Computed values

According to MS2, rhombohedral Ge$_3$PbSi$_2$Sn$_4$ [R3m] (remark: doubtful: it includes the strain energy of another functional's geometry) has a Sn$_4$Ge$_3$Si$_3$–Sn$_4$Ge$_3$Pb$_3$ mixing energy (R3m endmembers as reference) of 46.63 meV atom⁻¹. At the HSE06 level, rhombohedral Ge$_3$Pb$_2$SiSn$_4$ [R3m] (remark: doubtful: the cell and its end members may not have kept one structure) shows a Sn$_4$Ge$_3$Si$_3$–Sn$_4$Ge$_3$Pb$_3$ mixing energy (R3m endmembers as reference) of 57.47 meV atom⁻¹.